First-principles data

## C4O2N10 (space group P21/c)
r2SCAN+rVV10 results
net magnetic moment μ: 0.00 μB/atom

## B2 IrAl
r2SCAN meta-GGA results
weighted surface energy γ̄ (Wulff shape): 1.99 J/m2
flatness of the minimum-surface-energy crystal shape: 1
elongation of the Wulff shape: 1
degree of sphericity of the equilibrium crystal habit: 0.92
energy of formation for a particle 5 nanometres in size: -0.819 eV/atom

## Zn2Ge2SbAs3 (space group C2), (110) face
r2SCAN+rVV10 results
remark: may be polar
surface energy γ: 0.87 J/m2

## LiPH2Se2 (space group C2/m)
HSE06 hybrid DFT results
computed band gap: 2.51 eV